First-principles data

B2 NiMn (Pm-3m, no. 221) (+1% biaxial (001) strain at constant perpendicular cell length) was studied in MEAM (force field), where its ΔE vs. the undeformed cell equals 1.996 meV/atom and its average in-plane normal stress (+ tensile, − compressive) equals 2.679 GPa.

Within HSE, Ti3Cu2In3 (P-62m, no. 189) (+1.6% biaxial (0001) strain at constant perpendicular cell length) (remark: doubtful) is found to have a ΔE vs. the undeformed cell of 6.671 meV/atom and an average in-plane normal stress (+ tensile, − compressive) of 3.753 GPa.

Sr2RuAlO6 (Fm-3m, no. 225) ((001) in-plane biaxial strain of -1%) was studied in MACE-MPA-0 (machine-learned potential) (remark: not the ground state), where its ΔE vs. the undeformed cell equals 1.995 meV/atom and its average in-plane normal stress (+ tensile, − compressive) equals -2.761 GPa.

Within GFN1-xTB (tight binding), Si3GeSn2 (P3m1, no. 156) (-3% biaxial (0001) strain at constant perpendicular cell length) is found to have a ΔE vs. the undeformed cell of 21.95 meV/atom and an average in-plane normal stress (+ tensile, − compressive) of -4.721 GPa.